Task: estimate the optB86b-vdW on r²SCAN geometries result for Co migration by the vacancy mechanism in ZrSi2 (Cmcm) (on Si's site, paired with a vacancy of Si, axes c < a < b) (remark: not checked against measurements; activation energies built on it missed their lab check).
Answer: diffusion barrier along [001] 2.00 eV, upper-bound migration barrier for diffusion in the (010) plane 2.16 eV, upper bound on the migration barrier for three-dimensional diffusion 2.39 eV and peak energy of the highest impurity–vacancy exchange step, measured from the most strongly bound impurity–vacancy pair 2.00 eV

Q: What does LAK on r²SCAN geometries give for an O atom (bonded to 3 In; 3.61 Å from the defect) at an O vacancy holding two H (charge +2; as one H on metal and a hydroxyl; the missing O was bonded to 3 In and 1 Zn; nearest metals In at 2.1 Å, In at 2.2 Å, Zn at 2.7 Å, In at 2.7 Å and Zn at 2.9 Å) in amorphous InGaZnO_x (In/Ga/Zn molar ratio 3/1/1) (remark: such values missed their lab check; a learned potential made the glass)?
A: The ¹⁷O quadrupolar coupling constant C_Q is 5.23 MHz.

Task: estimate the ωB97M-V//ωB97X-D3(BJ) result for the gas-phase dissociation NbHEt4⁺ (rearranged) → NbHEt3 + C2H5⁺ (remark: not checked against measurements).
Answer: ΔE of dissociation at 0 K 4.14 eV

Task: estimate the r²SCAN-D4/SMD//B3LYP-D4 result for water-induced rupture of the Si–Si bond in the model SiGe cluster Si(OH)3-Si(GeH3)3 in aqueous medium (direct mechanism in pure water, no adduct, 3 extra explicit H2O) (remark: this method missed its lab check).
Answer: free energy of the pre-reaction complex with respect to the isolated reactants at 25 °C -0.9 kJ mol⁻¹, Gibbs free energy of TS1 (Si–O formation, Si–Si cleavage and H transfer) relative to the separated reactants at 25 °C 73.0 kJ mol⁻¹, ΔG of the intermediate vs. separated reactants (bond broken, new group bound to the center, 25 °C) 35.2 kJ mol⁻¹, Gibbs free energy of the second transition state (H transfer) relative to the separated reactants at 25 °C 32.8 kJ mol⁻¹ and relative free energy of the product complex (PC) at 25 °C, with the sum of the isolated reactants set to zero -79.6 kJ mol⁻¹

Task: estimate the ωB97M-V/SMD//B3LYP-D4 result for the breaking of the In-P bond in a cluster model of InP, In(OH)2(H2O)-PH2, on reaction with OH⁻ in the aqueous phase (no added explicit water, 1 mol L⁻¹ etchant, hydrolytic cleavage path) (remark: this method missed its lab check; the metal has fewer neighbors than in many solids, so may react far more easily than its film; the metal may hold too few waters; with so few waters the barrier may be far off; ωB97M-V's barriers on metals are below measured ones).
Answer: gas-phase electronic contribution to ΔG‡ at 25 °C 103.1 kJ mol⁻¹, continuum solvation contribution to ΔG‡ at 25 °C 8.1 kJ mol⁻¹, vibrational zero-point term in the activation Gibbs energy at T = 25 °C -6.8 kJ mol⁻¹, thermal enthalpy contribution to the Gibbs free energy of activation at 25 °C -0.7 kJ mol⁻¹ and −TΔS‡ at 25 °C 1.1 kJ mol⁻¹

Q: What does rev-vdW-DF2//r²SCAN+rVV10 give for the reaction GeH4(g) + NH2* → NH(GeH3)* + H2(g) (exchange with a surface group; the two bonds swap partners) at a surface In atom on otherwise bare InN(10-10) (H on an adjacent N, 1.61 nm² surface cell) (remark: not checked against measurements; the surface rearranged as it relaxed)?
A: The adsorption energy before reaction, E(adsorbed) − E(separated) is -0.35 eV, the ΔE_rxn from the separated reactants to the separated products is 0.19 eV, the pre-desorption reaction energy, from separated reactants to adsorbed products is 0.09 eV and the product desorption energy is 0.10 eV.

Task: estimate the r²SCAN+rVV10 result for a short-circuited RuO2(100)/Hf0.5Zr0.5O2(001)/RuO2(100) capacitor with a polar Pca2_1 film and O-terminated electrodes (8 cation planes thick, ordered alloy, rutile RuO2 strained to fit the film, abrupt single-domain model, polarization counted from cubic fluorite, with 1/2 O removed for each outermost cation at its top interface, polarized toward the top interface, polarity named as it started) (remark: not checked against measurements).
Answer: bulk-averaged out-of-plane polar cation–anion offset Δz_bulk 0.29 angstrom

Task: estimate the HISS result for amorphous indium silicon oxide (In:Si = 5:1 in atomic ratio) with interstitial hydrogen (site mean) (remark: a learned potential made the glass; not checked against measurements; in r2SCAN it would probably ionise first at some sites).
Answer: lowest single-jump barrier, M–H → M′–H, charge -1 0.81 eV

Task: estimate the r²SCAN on HSE06 geometries result for the Be-P pair (Be_Si–P_Si) in 4H-SiC (4H polytype, charge 0, spin 1/2, on the hexagonal site of Si and the quasi-cubic site of Si, about C1 symmetry, nucleus: C with 1 Be at 1.81 Å and 3 Si at 1.84 to 1.86 Å, 3.2 Å from the atom with the most spin).
Answer: ∫(ρ↑ − ρ↓) dV over the atom's Voronoi cell 0.058 electrons

Q: What does ωB97M-V/SMD//B3LYP-D4 give for the breaking of the Sn-O bond in a cluster model of SnO2, Sn(OH)3-OSn(OH)3, on reaction with OH⁻ in the aqueous phase (microsolvated by 4 additional H2O, c(etchant) = 1 mol/L, bond hydrolysis) (remark: this method missed its lab check; includes the metal's uptake of water; the metal may hold too few waters; forms with a further bridge, which can be much lower, were left out)?
A: The free energy of the pre-reaction complex with respect to the isolated reactants at 25 °C is -160.6 kJ mol⁻¹, the Gibbs energy of activation Δ‡G from separated reactants (tin–oxygen bond cleavage, T = 25 °C) is -115.4 kJ mol⁻¹ and the relative free energy of the product complex (PC) at 25 °C, with the sum of the isolated reactants set to zero is -139.2 kJ mol⁻¹.

Q: What does r²SCAN+rVV10//rev-vdW-DF2 give for the reaction SiN(CH3)2* → N(CH3)2* + Si* on Ru/Si-terminated CsCl-type RuSi(110) precovered with 14.4 Si per nm² (supercell area of 0.97 nm²) (remark: not checked against measurements; the surface itself rearranges; an adsorbed state may be short-lived)?
A: The Δ_rE for separately adsorbed species is 0.19 eV.

Q: What does r2SCAN give for the N interstitial in ZB GaAs (charge -1, Cs symmetry, local vibrational mode: the highest of 3)?
A: The harm. freq. is 810 cm-1, the vibrational wavenumber in the harmonic approximation using a cell with 64 sites and a single k point is 818 cm-1 and the harmonic vibrational frequency with the defect's ¹⁴N replaced by ¹⁵N is 785 cm-1.

Task: estimate the ωB97M-V/C-PCM//B3LYP-D4 result for the Cd-Se bond-breaking step in wet etching of CdSe (modeled by the Cd(OH)(H2O)2-SeH cluster) by liquid water (hydrolysis in pure water, 3 additional explicit water molecules) (remark: this method missed its lab check; includes the metal's uptake of water; the metal may hold too few waters).
Answer: free energy of the pre-reaction complex with respect to the isolated reactants at 25 °C -21.0 kJ mol⁻¹, Gibbs energy of activation Δ‡G from separated reactants (cadmium–selenium bond cleavage, T = 25 °C) 43.9 kJ mol⁻¹ and relative free energy of the product complex (PC) at 25 °C, with the sum of the isolated reactants set to zero 37.8 kJ mol⁻¹

Task: estimate the HSE06 result for the Mg-Cu pair (Mg_Al–Cu_i) in alpha-Al2O3 (charge +1, spin 1/2, about C1 symmetry, nucleus: Mg with 6 O at 1.91 to 2.08 Å and 1 Cu at 2.20 Å, part of the defect, 2.2 Å from the atom with the most spin) (remark: the isotropic part lacks core polarization).
Answer: ²⁵Mg principal hyperfine coupling constant of smallest magnitude 0.91 MHz, magnesium-25 hyperfine interaction along the principal axis of second-strongest coupling 1.54 MHz and ²⁵Mg HFC principal component A_ii (largest in magnitude) 1.66 MHz

Q: What does r2SCAN give for an O atom (bonded to 3 In and 2 Zn; 2.79 Å from the defect) at an O vacancy (charge +2; the missing O was bonded to 3 In; nearest metals In at 1.9 Å, In at 2.2 Å, In at 2.5 Å, In at 3.0 Å and In at 3.2 Å) in indium zinc oxide (amorphous, 2 In per 1 Zn) (remark: such values missed their lab check; a learned potential made the glass)?
A: The ¹⁷O quadrupolar coupling constant C_Q is -2.17 MHz and the quadrupolar asymmetry parameter η_Q is 0.78.

Task: estimate the ωB97M-V//ωB97X-D3(BJ) result for the gas-phase protolysis Ru(CH3)Cp(CO)2 + CH3OH → Ru(CH3O)(CH3)(CO)2 + CpH.
Answer: κ_Eckart (highest TS, 100 °C) 1, κ_Eckart (highest TS, 200 °C) 1, κ_Eckart (highest TS, 300 °C) 1 and κ_Eckart (highest TS, 400 °C) 1

Task: estimate the RPBE result for a Si monomer on bare NiAl(110) (remark: the same calculation in r2SCAN+rVV10 missed its lab check on barriers).
Answer: hopping barrier along the easiest diffusion direction 0.468 eV and second-lowest directional hopping barrier for surface diffusion 0.596 eV

Q: What does HSE06 give for Ag_i near the a-Al2O3/a-InGa3Zn2O8 interface (1.5 Å from interface 2 on the a-InGa3Zn2O8 side, q = +3: 4 O neighbours, q = +1: 3 O + 1 Zn neighbours) (remark: one site in one model; the defect moves or rebonds away from this site; this method missed its lab check)?
A: The A_iso(107Ag) of the atom with the highest spin population, q = +2 is 126.0 MHz.

Q: What does PBE0-D3(BJ)//ωB97X-D3(BJ) give for the product complex for the gas-phase protonolysis reaction Si(NH2)3(OCH3) + NH3 → Si(NH2)4 + CH3OH (in the singlet electronic state) (remark: not checked against measurements)?
A: The enthalpy change from the free reactants at 298 K is 14.6 kJ mol⁻¹.

Task: estimate the rev-vdW-DF2 result for dissociation of adsorbed SiHCl2 into SiHCl* and Cl* on Si-terminated t-MoSi2(112) (tetragonal) (remark: this method missed its lab check; no saddle, as the path falls straight to the products).
Answer: E_a along the proposed path (from the adsorbed reactant) 0.21 eV

Q: What does r2SCAN give for an In atom (bonded to 5 O and 1 H; to 6 O without the defect; 2.25 Å from the defect) at an O vacancy holding one H (charge +1; as H on metal; the missing O was bonded to 2 In and 2 Zn; nearest metals Zn at 2.0 Å, In at 2.3 Å, In at 2.3 Å, Zn at 3.0 Å and Zn at 3.1 Å) in amorphous InGaZnO_x (In/Ga/Zn molar ratio 2/1/3) (remark: such values missed their lab check, which had only other elements; a learned potential made the glass)?
A: The ¹¹⁵In quadrupole coupling C_Q (eQV_zz/h) is 261 MHz and the quadrupolar asymmetry parameter η_Q is 0.79.

Q: What does LDA give for the AbA–BcB stacking of bilayer MoSSe with its S-Mo-Se sheets in S-to-S contact (under -4% biaxial strain, stacking listed bottom to top, anions in uppercase) (remark: not checked against measurements)?
A: The valence band edge referenced to the upper vacuum level is -5.090 eV and the E_CBM w.r.t. the vacuum above the top surface is -4.103 eV.

Q: What does PBEsol ΔSCF on r²SCAN+rVV10 geometries give for a surface O atom (bonded to Ga, and to Zr of the adsorbate; 0.3 Å below the adsorbate-free surface's top heavy atom) beside the adsorbed product of the step O-H* + O-Zr(C5H5)(NMe2)2* → (O)2Zr(C5H5)(NMe2)* + HNMe2 (earlier: ZrCp(NMe2)3 binds at O-H and loses NMe2 as HNMe2) on non-crystalline InGaZnO4 carrying 6.9 OH per nm² of surface (adsorbed at a surface density of 0.86 × 10¹⁴ per cm²) (remark: its lab check passed, but had no case like this; one small patch, and a learned potential made the glass; the surface is metastable, as it has a lower form; the product may have lower forms)?
A: The O 1s BE (vs. E_vac of the adsorbate-free surface, one-point calibration to experiment) is 534.59 eV and the binding energy offset of the oxygen 1s photoemission peak from the substrate's own peak is -0.06 eV.

Task: estimate the r²SCAN+rVV10 result for initially bare rutile SnO2(110), after replacing 1.6 O per nm² by 2 F each (1.29 nm² cell) (remark: sensitive to the slab's thickness).
Answer: mean net atomic charge (Bader) before modification, surface Sn that gains 1 added F neighbours 2.55 e, mean Bader charge of surface Sn bonded to 1 added F, after modification 2.63 e, avg. Sn-O back bond length, surface before modification, intact bonds, surface Sn with 1 added F 2.081 angstrom and mean bond distance from surface Sn carrying 1 added F to its back-bonded O neighbors, intact bonds, after modification 2.066 angstrom